Computed values

compound	symmetry	system	functional	cleavage energy [J/m2]
zirconium disulphide	P-3m1, trigonal	sheet, 5L	LDA	0.22
CaAsTe3	R-3	sheet, 3 layers	MACE-MPA-0+D3(BJ) (machine-learned potential)	0.42